At the GGA-PBEsol level, S$_\text{Si}$ in NiSi (space group No. 62) (remark: not checked against measurements) shows a relative formation energy of S (most stable site = 0) under extreme Ni-rich conditions, at which a native defect forms at no energy cost of 0.00 eV, a relative formation energy of S (most stable site = 0) under extreme Si-rich conditions, at which a native defect forms at no energy cost of 0.50 eV and a ΔE$_{f}$ relative to the most stable S site (midpoint chemical potentials) of 0.00 eV. According to GGA-PBEsol, S$_\text{W}$ in W (space group No. 229) (remark: not checked against measurements) has a relative formation energy of S (most stable site = 0) of 0.00 eV.